Crystal  Space group  Functional  Result
tetragonal La2Rh4AuGe3  P-4m2, no. 115  DFT-r2SCAN  average QTAIM atomic volume of La 20.7 Å3; average QTAIM atomic volume of Rh 19.7 Å3; average QTAIM atomic volume of Au 20.8 Å3; average QTAIM atomic volume of Ge 16.4 Å3
orthorhombic BaPuO3  -  r2SCAN+U  average QTAIM atomic volume of Ba 24.0 Å3; average QTAIM atomic volume of Pu 15.9 Å3; average QTAIM atomic volume of O 14.9 Å3
orthorhombic TiNi2Ga2  Pmmn, no. 59  DFT-r2SCAN  average QTAIM atomic volume of Ti 10.2 Å3; average QTAIM atomic volume of Ni 14.6 Å3; average QTAIM atomic volume of Ga 15.3 Å3
orthorhombic MnNp2N3  Immm, no. 71  DFT-r2SCAN  average QTAIM atomic volume of Mn 10.8 Å3; average QTAIM atomic volume of Np 16.9 Å3; average QTAIM atomic volume of N 11.3 Å3
monoclinic Ba2InBiAs  P2_1/m, no. 11  r2SCAN+rVV10  average QTAIM atomic volume of Ba 31.7 Å3; average QTAIM atomic volume of In 32.8 Å3; average QTAIM atomic volume of Bi 55.5 Å3; average QTAIM atomic volume of As 40.7 Å3
trigonal Sr3P6O6N8  P-3, no. 147  DFT-r2SCAN  average QTAIM atomic volume of Sr 17.2 Å3; average QTAIM atomic volume of P 3.2 Å3; average QTAIM atomic volume of O 15.1 Å3; average QTAIM atomic volume of N 14.8 Å3
orthorhombic Tm5Si2Sb2  Cmce, no. 64  DFT-r2SCAN  average QTAIM atomic volume of Tm 17.0 Å3; average QTAIM atomic volume of Si 29.2 Å3; average QTAIM atomic volume of Sb 39.3 Å3
La2HgO2S2  P42/nmc  DFT-r2SCAN  average QTAIM atomic volume of La 19.5 Å3; average QTAIM atomic volume of Hg 24.4 Å3; average QTAIM atomic volume of O 12.9 Å3; average QTAIM atomic volume of S 28.1 Å3
monoclinic Sr6Bi2SbN  P2_1/c, no. 14  r2SCAN+rVV10  average QTAIM atomic volume of Sr 22.9 Å3; average QTAIM atomic volume of Bi 66.9 Å3; average QTAIM atomic volume of Sb 55.3 Å3; average QTAIM atomic volume of N 24.8 Å3
Ti4VGe3  I4/mcm  DFT-r2SCAN  average QTAIM atomic volume of Ti 11.5 Å3; average QTAIM atomic volume of V 12.4 Å3; average QTAIM atomic volume of Ge 21.6 Å3
rhombohedral Rb3SrIn3I8  R-3m, no. 166  r2SCAN+rVV10  average QTAIM atomic volume of Rb 30.3 Å3; average QTAIM atomic volume of Sr 20.7 Å3; average QTAIM atomic volume of In 33.3 Å3; average QTAIM atomic volume of I 56.7 Å3
rhombohedral BaPd2Ge  R-3m, no. 166  DFT-r2SCAN  average QTAIM atomic volume of Ba 28.1 Å3; average QTAIM atomic volume of Pd 22.3 Å3; average QTAIM atomic volume of Ge 21.2 Å3
Ba5Au2O2  C2/m  r2SCAN+rVV10  average QTAIM atomic volume of Ba 30.0 Å3; average QTAIM atomic volume of Au 46.3 Å3; average QTAIM atomic volume of O 17.7 Å3
cubic Gd4IrCd  F-43m, no. 216  DFT-r2SCAN  average QTAIM atomic volume of Gd 24.0 Å3; average QTAIM atomic volume of Ir 33.4 Å3; average QTAIM atomic volume of Cd 32.5 Å3
monoclinic Sc6NS2  P2_1/c, no. 14  DFT-r2SCAN  average QTAIM atomic volume of Sc 16.2 Å3; average QTAIM atomic volume of N 14.9 Å3; average QTAIM atomic volume of S 25.1 Å3
SrLaCuTe3  P21/m  r2SCAN+rVV10  average QTAIM atomic volume of Sr 20.6 Å3; average QTAIM atomic volume of La 23.1 Å3; average QTAIM atomic volume of Cu 16.1 Å3; average QTAIM atomic volume of Te 44.9 Å3
orthorhombic Nb3CP  Cmcm, no. 63  DFT-r2SCAN  average QTAIM atomic volume of Nb 13.7 Å3; average QTAIM atomic volume of C 11.4 Å3; average QTAIM atomic volume of P 17.9 Å3
rhombohedral BaSrPtGa  R3m, no. 160  r2SCAN+rVV10  average QTAIM atomic volume of Ba 42.8 Å3; average QTAIM atomic volume of Sr 40.4 Å3; average QTAIM atomic volume of Pt 35.0 Å3; average QTAIM atomic volume of Ga 24.1 Å3
tetragonal Pd2Pt3Ag  P4/mmm, no. 123  DFT-r2SCAN  average QTAIM atomic volume of Pd 13.9 Å3; average QTAIM atomic volume of Pt 16.8 Å3; average QTAIM atomic volume of Ag 14.6 Å3
Ca2PaPuN4  P2/m  DFT-r2SCAN  average QTAIM atomic volume of Ca 12.6 Å3; average QTAIM atomic volume of Pa 16.9 Å3; average QTAIM atomic volume of Pu 18.1 Å3; average QTAIM atomic volume of N 15.9 Å3
Ca2CmNbO6  Pc  DFT-r2SCAN  average QTAIM atomic volume of Ca 11.6 Å3; ⟨V_Bader⟩(Cm) 17.1 Å3; average QTAIM atomic volume of Nb 8.8 Å3; average QTAIM atomic volume of O 14.0 Å3
monoclinic Cs2Li2PuTe4  C2/m, no. 12  r2SCAN+rVV10  average QTAIM atomic volume of Cs 39.9 Å3; average QTAIM atomic volume of Li 4.0 Å3; average QTAIM atomic volume of Pu 22.4 Å3; average QTAIM atomic volume of Te 51.6 Å3
C7H8OS2  Pca21  r2SCAN+rVV10  average QTAIM atomic volume of C 9.6 Å3; average QTAIM atomic volume of H 6.1 Å3; average QTAIM atomic volume of O 17.6 Å3; average QTAIM atomic volume of S 21.9 Å3
monoclinic Rb3La2CeS6  C2/m, no. 12  r2SCAN+rVV10  average QTAIM atomic volume of Rb 28.4 Å3; average QTAIM atomic volume of La 21.6 Å3; average QTAIM atomic volume of Ce 20.8 Å3; average QTAIM atomic volume of S 35.3 Å3